crystal & space group & method & result \\
\hline
rhombohedral Ag$_{2}$Cl$_{6}$IrK & R$\bar{3}$ & r2SCAN+rVV10 shifted to the HSE06 gap & long-wavelength index of refraction 1.87; electronic contribution to the dielectric constant 3.48; index of refraction n for 589 nm light 1.91; long-wavelength refractive-index anisotropy 0.070; birefringence (λ = 589 nm) 0.081; Abbe number V$_{d}$ 28 \\
orthorhombic CuNpTe$_{3}$Tl & Cmcm & r2SCAN+rVV10 shifted to the HSE06 gap & long-wavelength index of refraction 3.33; electronic contribution to the dielectric constant 11.1; index of refraction n for 589 nm light 3.33; long-wavelength refractive-index anisotropy 0.285; birefringence (λ = 589 nm) 0.186; photon energy at which the direct absorption coefficient reaches 1 μm⁻¹ 1.37 eV \\
trigonal MgNiO$_{9}$Ti$_{3}$Zn & P3 & r2SCAN+U shifted to the HSE06 gap & long-wavelength index of refraction 2.16; electronic contribution to the dielectric constant 4.68; index of refraction n for 589 nm light 2.23; long-wavelength refractive-index anisotropy 0.139; birefringence (λ = 589 nm) 0.155; Abbe number V$_{d}$ 25 \\
monoclinic Mg$_{2}$Rb$_{2}$S$_{3}$ & C2/m & r2SCAN+rVV10 shifted to the HSE06 gap & long-wavelength index of refraction 1.89; electronic contribution to the dielectric constant 3.57; index of refraction n for 589 nm light 1.95; long-wavelength refractive-index anisotropy 0.012; birefringence (λ = 589 nm) 0.016; Abbe number V$_{d}$ 23 \\
C6H5NO4S & P21/c & r2SCAN+rVV10 shifted to the HSE06 gap & long-wavelength index of refraction 1.85; electronic contribution to the dielectric constant 3.42; index of refraction n for 589 nm light 1.94; long-wavelength refractive-index anisotropy 0.264; birefringence (λ = 589 nm) 0.274; Abbe number V$_{d}$ 11 \\
Li3AgZr2S6 & C2/m & r2SCAN shifted to the HSE06 gap & long-wavelength index of refraction 2.64; electronic contribution to the dielectric constant 6.99; index of refraction n for 589 nm light 2.95; long-wavelength refractive-index anisotropy 0.184; birefringence (λ = 589 nm) 0.303; photon energy at which the direct absorption coefficient reaches 1 μm⁻¹ 1.97 eV \\
monoclinic Mn$_{3}$O$_{6}$Sr & Cc & r2SCAN+U shifted to the HSE06 gap & long-wavelength index of refraction 2.32; electronic contribution to the dielectric constant 5.37; index of refraction n for 589 nm light 2.61; long-wavelength refractive-index anisotropy 0.282; birefringence (λ = 589 nm) 0.544; photon energy at which the direct absorption coefficient reaches 1 μm⁻¹ 2.28 eV \\
tetragonal CuOSY & P4/nmm & r2SCAN shifted to the HSE06 gap & long-wavelength index of refraction 2.47; electronic contribution to the dielectric constant 6.11; index of refraction n for 589 nm light 2.61; long-wavelength refractive-index anisotropy 0.105; birefringence (λ = 589 nm) 0.141; photon energy at which the direct absorption coefficient reaches 1 μm⁻¹ 2.78 eV \\
triclinic C$_{17}$H$_{16}$N$_{2}$S & P$\bar{1}$ & r2SCAN+rVV10 shifted to the HSE06 gap & long-wavelength index of refraction 2.13; electronic contribution to the dielectric constant 4.55; long-wavelength refractive-index anisotropy 1.201; photon energy at which the direct absorption coefficient reaches 1 μm⁻¹ 2.17 eV; computed absorption onset relative to the band gap 0.01 eV; photon energy at which the direct absorption coefficient reaches 10 μm⁻¹ 2.17 eV \\
Cu3(PO4)2·H2O & C2/c & r2SCAN shifted to the HSE06 gap & long-wavelength index of refraction 1.79; electronic contribution to the dielectric constant 3.19; index of refraction n for 589 nm light 1.83; long-wavelength refractive-index anisotropy 0.114; birefringence (λ = 589 nm) 0.133; Abbe number V$_{d}$ 23 \\
C16H12Br2CuN2O2 & P-1 & r2SCAN+rVV10 shifted to the HSE06 gap & long-wavelength index of refraction 1.91; electronic contribution to the dielectric constant 3.66; index of refraction n for 589 nm light 2.00; long-wavelength refractive-index anisotropy 0.587; birefringence (λ = 589 nm) 0.672; Abbe number V$_{d}$ 13 \\
trigonal Cl$_{2}$GeTbTm & P3m1 & r2SCAN+rVV10 shifted to the HSE06 gap & long-wavelength index of refraction 3.44; electronic contribution to the dielectric constant 11.9; index of refraction n for 589 nm light 2.32; long-wavelength refractive-index anisotropy 1.132; birefringence (λ = 589 nm) 0.971; photon energy at which the direct absorption coefficient reaches 1 μm⁻¹ 0.91 eV \\